Calculations on cubic scandium trialuminide (Pm3̄m, cubic) (L1_2, 8 GPa constant pressure, shear in the [112̄] direction on the (111) plane, other stress components relaxed, stress and strain referenced to the state under pressure) with DFT-r2SCAN yield a distance between the Al-Al neighbours that the load stretches most (at 0% shear strain) of 2.817 Å, a distance between the Al-Al neighbours that the load stretches most (at 1.4% shear strain) of 2.836 Å, a distance between the Al-Al neighbours that the load stretches most (at 3.5% shear strain) of 2.865 Å, a distance between the Al-Al neighbours that the load stretches most (at 7% shear strain) of 2.917 Å, a distance between the Al-Al neighbours that the load stretches most (at 10.5% shear strain) of 2.974 Å and a distance between the Al-Al neighbours that the load stretches most (at 14% shear strain) of 3.038 Å.